Computed values

Within r²SCAN, Ba$_2$AuIn$_3$ (space group Cm, #8) (+1.5% isotropic strain within the (001) plane) is found to have a lattice constant a of 12.09 Å, a lattice constant b of 5.142 Å, a lattice constant c of 8.427 Å, a density of 7.130 g/cm³, a mean distance to the nearest neighbour of 3.147 Å and a shortest distance from In to its first shell of neighbours of 2.922 Å.